Simulation summary

- the gas-phase dissociative electron attachment e⁻ + WCl4(OH) → WCl3(OH) + Cl⁻: B2GP-PLYP-D3(BJ)//ωB97X-D3(BJ) (remark: not checked against measurements) minimum energy thermochemically required for the reaction at 0 K -0.22 eV
- gas-phase dissociative ionization e⁻ + MoO2(NEt2) → MoO(NEt2)⁺ (rearranged) + O + 2 e⁻: r2SCAN-D4//ωB97X-D3(BJ) (remark: not checked against measurements) minimum energy thermochemically required for the reaction at 0 K 13.57 eV
- electron attachment to an isolated GeH2(GeH3) molecule with dissociation into neutral GeH2 and the GeH3⁻ anion: CCSD(T)//ωB97X-D3(BJ) (remark: not checked against measurements) minimum energy thermochemically required for the reaction at 0 K 0.30 eV
- gas-phase dissociative electron attachment e⁻ + Ti(OEt)2 → Ti(OEt) + OEt⁻: PBE0-D3(BJ)//ωB97X-D3(BJ) (remark: not checked against measurements; a ground state's spin is unsure) minimum energy thermochemically required for the reaction at 0 K 3.28 eV
- dissociative electron ionisation of an isolated MoSF3 molecule giving neutral MoSF2, F⁺ and 2 outgoing electrons: B2GP-PLYP-D3(BJ)//ωB97X-D3(BJ) (remark: not checked against measurements; spin-contaminated) minimum energy thermochemically required for the reaction at 0 K 22.15 eV
- gas-phase dissociative ionization e⁻ + Hf(SMe)4 → Hf(SMe)3 + SMe⁺ + 2 e⁻: PBE0-D3(BJ)//ωB97X-D3(BJ) (remark: not checked against measurements) minimum energy thermochemically required for the reaction at 0 K 13.06 eV
- gas-phase ion-pair formation e⁻ + Si(OEt)3 → Si(OEt)2⁻ + OEt⁺ (rearranged) + e⁻: PBE0-D3(BJ)//ωB97X-D3(BJ) (remark: not checked against measurements) minimum energy thermochemically required for the reaction at 0 K 9.24 eV
- electron-induced dipolar dissociation of gaseous SiF3Br into Br⁻ and SiF3⁺: r2SCAN-D4//ωB97X-D3(BJ) (remark: not checked against measurements) minimum energy thermochemically required for the reaction at 0 K 10.10 eV
- the gas-phase dissociative ionization e⁻ + Ir(CO)3(NO) → Ir(CO)2(NO) + CO⁺ + 2 e⁻: B2GP-PLYP-D3(BJ)//ωB97X-D3(BJ) (remark: not checked against measurements) minimum energy thermochemically required for the reaction at 0 K 15.77 eV
- gas-phase dissociative electron attachment e⁻ + HfCl3(NEt2) → HfCl2(NEt2) + Cl⁻: PBE0-D3(BJ)//ωB97X-D3(BJ) (remark: not checked against measurements) minimum energy thermochemically required for the reaction at 0 K 1.75 eV
- the gas-phase dissociative ionization e⁻ + RhMe2 → RhMe + CH3⁺ + 2 e⁻: ωB97M-V//ωB97X-D3(BJ) (remark: not checked against measurements; a ground state's spin is unsure) minimum energy thermochemically required for the reaction at 0 K 12.06 eV
- the gas-phase dissociative electron attachment e⁻ + RuO2I → RuOI + O⁻: r2SCAN-D4//ωB97X-D3(BJ) (remark: not checked against measurements; a ground state's spin is unsure) minimum energy thermochemically required for the reaction at 0 K 3.89 eV
- gas-phase dissociative ionization e⁻ + AlMe(OEt) → Al(OEt)⁺ + CH3 + 2 e⁻: CCSD(T)//ωB97X-D3(BJ) (remark: not checked against measurements) minimum energy thermochemically required for the reaction at 0 K 9.99 eV
- gas-phase dissociative electron attachment e⁻ + YCp3 → YCp2⁻ + Cp: ωB97M-V//ωB97X-D3(BJ) (remark: not checked against measurements; spin-contaminated) minimum energy thermochemically required for the reaction at 0 K 3.86 eV
- gas-phase dissociative ionization e⁻ + nPrSH → CH2CH2SH⁺ (rearranged) + CH3 + 2 e⁻, parent molecule: 1-propanethiol: CCSD(T)//ωB97X-D3(BJ) (remark: not checked against measurements) minimum energy thermochemically required for the reaction at 0 K 10.45 eV
- gas-phase dissociative electron attachment e⁻ + ZrEtCl → ZrCl + C2H5⁻: r2SCAN-D4//ωB97X-D3(BJ) (remark: not checked against measurements; a ground state's spin is unsure) minimum energy thermochemically required for the reaction at 0 K 3.22 eV
- gas-phase dissociative ionization e⁻ + allyl → C2H3⁺ + CH2 + 2 e⁻, parent molecule: allyl radical: r2SCAN-D4//ωB97X-D3(BJ) (remark: not checked against measurements) minimum energy thermochemically required for the reaction at 0 K 13.90 eV
- the gas-phase dissociative electron attachment e⁻ + Ta(OH)2 → Ta(OH)⁻ + OH: ωB97M-V//ωB97X-D3(BJ) (remark: not checked against measurements; a ground state's spin is unsure) minimum energy thermochemically required for the reaction at 0 K 5.43 eV
- the gas-phase ion-pair formation e⁻ + SiH2FCl → SiHFCl⁺ + H⁻ + e⁻: r2SCAN-D4//ωB97X-D3(BJ) (remark: not checked against measurements) minimum energy thermochemically required for the reaction at 0 K 11.28 eV
- gas-phase reaction e + Pd(PF3)2 → PF3⁺ + Pd(PF3) + 2e: B2GP-PLYP-D3(BJ)//ωB97X-D3(BJ) (remark: not checked against measurements) minimum energy thermochemically required for the reaction at 0 K 12.63 eV
- electron attachment to an isolated CrO2(OH)2 molecule with dissociation into neutral CrO2(OH) and the OH⁻ anion: PBE0-D3(BJ)//ωB97X-D3(BJ) (remark: not checked against measurements; the double hybrid and the other functionals disagree) minimum energy thermochemically required for the reaction at 0 K 1.71 eV
- dissociative electron ionisation of an isolated CHI2 molecule giving neutral CHI, I⁺ and 2 outgoing electrons: B2GP-PLYP-D3(BJ)//ωB97X-D3(BJ) (remark: not checked against measurements; a ground state's spin is unsure) minimum energy thermochemically required for the reaction at 0 K 12.82 eV
- electron-induced dipolar dissociation of gaseous RuO2I into I⁻ and RuO2⁺: r2SCAN-D4//ωB97X-D3(BJ) (remark: not checked against measurements) minimum energy thermochemically required for the reaction at 0 K 9.39 eV
- gas-phase dissociative electron attachment e⁻ + Nb(OEt)5 → Nb(OEt)4 + OEt⁻: B2GP-PLYP-D3(BJ)//ωB97X-D3(BJ) (remark: not checked against measurements) minimum energy thermochemically required for the reaction at 0 K 2.44 eV
- the gas-phase ion-pair formation e⁻ + InMe2(OH) → InMe(OH)⁺ + CH3⁻ + e⁻: PBE0-D3(BJ)//ωB97X-D3(BJ) (remark: not checked against measurements) minimum energy thermochemically required for the reaction at 0 K 9.26 eV
- dissociative electron ionisation of an isolated SiOCl(OH) molecule giving neutral SiCl(OH), O⁺ and 2 outgoing electrons: PBE0-D3(BJ)//ωB97X-D3(BJ) (remark: not checked against measurements) minimum energy thermochemically required for the reaction at 0 K 19.24 eV
- dissociative electron ionisation of an isolated CH2F2 molecule giving neutral CH2F, F⁺ and 2 outgoing electrons: ωB97M-V//ωB97X-D3(BJ) minimum energy thermochemically required for the reaction at 0 K 22.53 eV
- gas-phase DEA reaction e⁻ + S2Cl2 → SCl⁻ + SCl, parent molecule: disulfur dichloride: ωB97M-V//ωB97X-D3(BJ) (remark: not checked against measurements) minimum energy thermochemically required for the reaction at 0 K 0.15 eV
- the gas-phase dissociative ionization e⁻ + SiCpMe → SiCp + CH3⁺ + 2 e⁻: PBE0-D3(BJ)//ωB97X-D3(BJ) (remark: not checked against measurements) minimum energy thermochemically required for the reaction at 0 K 12.83 eV
- gas-phase dissociative electron attachment e⁻ + InMe3(OH2) → InMe2(OH2) + CH3⁻: PBE0-D3(BJ)//ωB97X-D3(BJ) (remark: not checked against measurements) minimum energy thermochemically required for the reaction at 0 K 2.76 eV
- dissociative electron ionisation of an isolated CH2(SiCl3)2 molecule giving neutral SiCl3CH2SiCl2, Cl⁺ and 2 outgoing electrons, parent molecule: bis(trichlorosilyl)methane: CCSD(T)//ωB97X-D3(BJ) (remark: not checked against measurements) minimum energy thermochemically required for the reaction at 0 K 17.68 eV
- gas-phase ion-pair formation e⁻ + GeH2(OMe) → GeH2⁻ + OCH3⁺ (rearranged) + e⁻: r2SCAN-D4//ωB97X-D3(BJ) (remark: not checked against measurements) minimum energy thermochemically required for the reaction at 0 K 8.81 eV